r2SCAN ΔSCF predicts that a Sn substitutional on Hf complexed with a N interstitial in m-HfO2 (charge -1, on the O site with 3 Hf at 2.04 to 2.14 Å, atom: N with 1 O at 1.45 Å, 1 Sn at 2.06 Å and 2 Hf at 2.12 to 2.22 Å, part of the defect) (remark: such values missed their lab check) has a core-level N 1s binding-energy shift (relative to N on O's site at charge -1) of 2.32 eV, an initial-state part of the N 1s shift (relative to N on O's site at charge -1) of 2.13 eV and a final-state (screening) part of the N 1s shift (relative to N on O's site at charge -1) of 0.19 eV.
PBEsol gives polar orthorhombic (Pca21) Hf0.5Zr0.5O2 with Al on 12.5% of the cation sites, Si on 6.25% of the cation sites and compensating vacancies on 3.12% of the O sites (stress-free, one quasi-random Hf13Zr13Al4Si2O62 cell, single domain, axis 1 the long one and 3 along the polarization as counted from fluorite) (remark: not checked against measurements; uncertain, as one strain is very soft) a piezoelectric constant d31 of -17.7 pm/V, a piezoelectric constant d32 of -1.0 pm/V, a piezoelectric constant d15 of -20.5 pm/V and a piezoelectric constant d24 of 14.2 pm/V.
r2SCAN gives self-trapped holes (a peroxide at charge +2) in amorphous In-Zn oxide (In:Zn = 1:3) (on atoms within a few Å of an O site at the top of the valence band, originally bonded to Zn at 1.90 Å, Zn at 1.92 Å, Zn at 2.01 Å, Zn at 2.06 Å, Fermi level at the conduction band minimum, against the perfect film) (remark: a learned potential made the glass; not checked against measurements, and a related check on crystals missed; one site in one model; the holes would rather be in the valence band) a formation energy (charge +2) of 2.66 eV.
r2SCAN+rVV10//rev-vdW-DF2 predicts that the reaction H2O* + F* → HF* + OH* on the Rh(211) surface (remark: the same calculation in rev-vdW-DF2 missed its lab check; the saddle is mainly another motion than the bond's breaking; the slab's lower magnetic state isn't used; the top lies below the separated reactants or products) has an activation barrier from the separately adsorbed reactants of 0.21 eV.
r2SCAN molecular dynamics gives the recoil ejection of Si from the surface of bare Si(111), with adatoms and rest atoms (2×2) (kick along the outward normal to the Si atom, which has 3 Si-Si bonds to the surface and lies 0.70 Å below the highest atom, 1.54 nm² cell at 0 K, one trajectory after a recoil of 7.681 eV) a gain in potential energy (at 7.55 fs) of 0.88 eV, a gain in potential energy (at 16 fs) of 2.78 eV, a gain in potential energy (at 24.59 fs) of 4.37 eV, a gain in potential energy (at 38.27 fs) of 5.72 eV, a gain in potential energy (at 57.26 fs) of 6.59 eV and a gain in potential energy (at 80.94 fs) of 6.88 eV.
rev-vdW-DF2 predicts that the reaction CH* → C* + H* on Mo(110) precovered with 10.7 O per nm² (1.12 nm² cell) (remark: this method missed its lab check on clean surfaces' barriers; the layer rearranges into a lower form than its reference; the layer has a lower arrangement that the search missed; the layer rearranges into a higher form than its reference, and a lower one may exist) has a reverse activation barrier from the separately adsorbed products of 1.08 eV.
binary-encounter-Bethe (BEB) theory on Hartree-Fock orbitals with an ωB97M-V threshold gives gaseous AlHFCl (name: chlorofluorohydridoaluminium) (remark: not checked against measurements) an electron-impact ionization rate coefficient (Maxwellian electrons, kT = 2 eV) of 7.3e-17 m³/s, an electron-impact ionization rate coefficient (Maxwellian electrons, kT = 3 eV) of 8.4e-16 m³/s, an electron-impact ionization rate coefficient (Maxwellian electrons, kT = 5 eV) of 7e-15 m³/s and an electron-impact ionization rate coefficient (Maxwellian electrons, kT = 10 eV) of 4.2e-14 m³/s.
BEEF-vdW on rescaled rev-vdW-DF2 geometries predicts that the RhAl(110) slab with one Mo atom substituted at the Al site 2.2 Å below its Al/Rh-terminated surface (remark: the same calculation in rev-vdW-DF2 missed its lab check on pure metals) has a substitution energy (Mo taken from solid Mo, Al returned to solid Al) of 2.93 eV and a segregation energy (from the like site 4.3 Å deep, negative if this site is favored) of -0.55 eV.
harmonic transition-state theory on RPBE//rev-vdW-DF2 gives the reaction RuCl4* + B* → RuCl3* + BCl* on the Ru(0001) surface (remark: the saddle is only one stage's, and another may be higher; DFT didn't follow the whole path) a log10 of the forward rate constant in s⁻¹ (200 °C, per site at unit coverages) of 6.1, a log10 of the forward rate constant in s⁻¹ (300 °C, per site at unit coverages) of 7.2, a log10 of the forward rate constant in s⁻¹ (400 °C, per site at unit coverages) of 8.0 and a log10 of the backward rate constant in s⁻¹ (300 °C, per site at unit coverages) of 4.3.
DLPNO-CCSD(T)/CBS//B3LYP-D4 plus ωB97M-V/SMD solvation predicts that the aqueous cleavage of the Si-O bond of SiF3-OB(OH)2 (a cluster model of borosilicate glass) by water (3 further explicit waters, in pure water, associative path) (remark: this method missed its lab check; the change with temperature is unreliable) has a log10 of the Eyring rate per bond in s⁻¹ (80 °C, in pure water) of 6.6 and a log10 of the Eyring rate per bond in s⁻¹ (160 °C, in pure water) of 6.4.
ωB97M-V/SMD//B3LYP-D4 with no outer waters gives aqueous [Ni(C10H12N2O8)(H2O)]²⁻ (octahedral, triplet, ligand bound by 2 amine N and 3 carboxyl O; ligand, in any protonation state: ethylenediaminetetraacetate) (remark: a species may have a lower form) an intrinsic atomic orbital charge on Ni of 1.32 e, an intrinsic atomic orbital charge on the ethylenediaminetetraacetate ligand of -3.30 e, an intrinsic atomic orbital charge on the water ligand of -0.02 e, an intrinsic atomic orbital charge on the most positive H of 0.413 e and a spin population on Ni of 1.72.
HSE06-D3(BJ)//r2SCAN+rVV10 gives the reaction Al* + 3 F* + 2 NMe3(g) → Al vacancy + AlF3(NMe3)2(g) at a top Al atom (originally bonded to 5 F) on α-AlF3(01-12) (CN = 5 site) (surface area of 1.92 nm² per cell) (remark: not checked against measurements) an overall reaction energy per atom removed of 2.30 eV.